DFT results

formula, case, theory, remark, result
pristine W(110), "MoO2Cl2 adsorbed on a full inhibitor layer of aniline (bound by aniline → C6H6N* + ½ H2; 2.0 per nm²), 1.48 nm² cell, gas at 10 Pa", transition-state theory on r2SCAN+rVV10, not checked against measurements; with estimated vibrations, "log10(equilibrium coverage) of the molecularly adsorbed species at 400 °C, as a fraction of sites and with reactions neglected 0.0"
pristine Cu(100), "aniline adsorbed, 1.01 nm² cell, gas at 10 Pa", transition-state theory on rev-vdW-DF2//r2SCAN+rVV10, this method missed its lab check on desorption, "log10(equilibrium coverage) of the molecularly adsorbed species at 250 °C, as a fraction of sites and with reactions neglected -4.8"
a-SiO₂ with a surface OH coverage of 4.1 per nm², "tris(tert-butoxy)(hydroxy)silane adsorbed, 1.45 nm² cell, gas at 10 Pa", transition-state theory on r2SCAN+rVV10, not checked against measurements; one patch of a glass that a learned potential made; the slab has a lower form, "log10(equilibrium coverage) of the molecularly adsorbed species at 250 °C, as a fraction of sites and with reactions neglected -1.7"
a-HfO₂ with a surface OH coverage of 6.7 per nm², "HfCl4 adsorbed on a full inhibitor layer of butylphosphonic acid (bound by BuPO3H2 + OH* → PC4H10O3* + H2O; 3.3 per nm²), 1.19 nm² cell, gas at 10 Pa", transition-state theory on r2SCAN+rVV10, not checked against measurements; it binds more strongly between the inhibitors; one patch of a glass that a learned potential made; rates may be too high at low temperature; with estimated vibrations, "log10(equilibrium coverage) of the molecularly adsorbed species at 250 °C, as a fraction of sites and with reactions neglected -1.5"
bare Mo(110), "tricarbonyl(trimethylenemethane)ruthenium adsorbed on a full inhibitor layer of butanal (bound by butanal → C4H7O* + ½ H2; 5.9 per nm²), less one molecule per cell,, 1.54 nm² cell, gas at 10 Pa", transition-state theory on rev-vdW-DF2//r2SCAN+rVV10, not checked against measurements; with estimated vibrations, "log10(equilibrium coverage) of the molecularly adsorbed species at 250 °C, as a fraction of sites and with reactions neglected -11.7"
bare Ru(0001), "tricarbonyl(trimethylenemethane)ruthenium adsorbed on a full inhibitor layer of butanethiol (bound by BuSH → C4H9S* + ½ H2; 5.7 per nm²), 1.57 nm² cell, gas at 10 Pa", transition-state theory on rev-vdW-DF2//r2SCAN+rVV10, not checked against measurements; with estimated vibrations, "log10(equilibrium coverage) of the molecularly adsorbed species at 250 °C, as a fraction of sites and with reactions neglected -11.5"
beta-Si₃N₄ (0001) with 6.0 OH and 6.0 NH groups per nm², "tetraisopropoxohafnium adsorbed, 1.50 nm² cell, gas at 10 Pa", transition-state theory on HSE06-D3(BJ)//r2SCAN+rVV10, not checked against measurements; the slab has a lower form, "log10(equilibrium coverage) of the molecularly adsorbed species at 250 °C, as a fraction of sites and with reactions neglected -2.4"
amorphous Al2O3 with 7.2 OH per nm², "MoCl5 adsorbed on a full inhibitor layer of dichlorodimethylsilane (bound by SiMe2Cl2 + H* → SiC2H6Cl* + HCl; 3.6 per nm²), 1.11 nm² cell, gas at 10 Pa", transition-state theory on rev-vdW-DF2//r2SCAN+rVV10, not checked against measurements; one patch of a glass that a learned potential made; the slab has a lower form; with estimated vibrations, "log10(equilibrium coverage) of the molecularly adsorbed species at 400 °C, as a fraction of sites and with reactions neglected -10.1"
"model native oxide of Cu: Cu₂O(100), bridging OH coverage 5.6 per nm²", "tricarbonyl(trimethylenemethane)ruthenium adsorbed on a full inhibitor layer of (dimethylamino)trimethylsilane (bound by SiMe3(NMe2) + H* → SiC3H9* + C2H7N; 2.8 per nm²), 1.43 nm² cell, gas at 10 Pa", transition-state theory on rev-vdW-DF2//r2SCAN+rVV10, not checked against measurements; with estimated vibrations, "log10(equilibrium coverage) of the molecularly adsorbed species at 250 °C, as a fraction of sites and with reactions neglected -11.8"
bare TiN(100) surface, "MoO2Cl2 adsorbed on a full inhibitor layer of hexanethiol (bound by HexSH → C6H13S* + ½ H2; 5.6 per nm²), less one molecule per cell,, 1.78 nm² cell, gas at 10 Pa", transition-state theory on optB88-vdW//r2SCAN+rVV10, not checked against measurements; with estimated vibrations, "log10(equilibrium coverage) of the molecularly adsorbed species at 400 °C, as a fraction of sites and with reactions neglected 0.0"